First-principles data

We ran rev-vdW-DF2 on the transition state for diffusion of O into the Si/Ti-terminated C54-TiSi2(131) surface (axes a < b < c, 1.4 O atoms/nm², between its most stable site up to 2.15 Å deep and that 2.15 to 4.3 Å deep) and found that its wavenumber ν̃ of the lower of two localised O modes across the path in a static lattice is 435 1/cm and its O vibrational frequency (higher of two transverse modes, frozen lattice) is 466 1/cm.